DFT results

Compound	Space group	Case	Functional	Remark	Result
Al2Lu	Fd-3m	defect pair of interstitial N and an Al vacancy (N_i–V_Al)	PBEsol + defect scattering theory	not checked against measurements	residual resistivity in the dilute limit 44.9 μΩ cm per at.%
Al3Zr	Pm-3m	defect pair of interstitial N and an Al vacancy (N_i–V_Al)	r²SCAN + defect scattering theory	not checked against measurements	residual resistivity in the dilute limit 12.4 μΩ cm per at.%
CuAl2	I4/mcm	defect pair of interstitial C and a Cu vacancy (C_i–V_Cu)	RPBE + defect scattering theory	not checked against measurements	residual resistivity in the dilute limit (averaged over directions) 10.7 μΩ cm per at.%
Ni3Si	Pm-3m	defect pair of interstitial C and a Ni vacancy (C_i–V_Ni)	r²SCAN + defect scattering theory	not checked against measurements; may not be converged with the cell's size	residual resistivity in the dilute limit 53.3 μΩ cm per at.%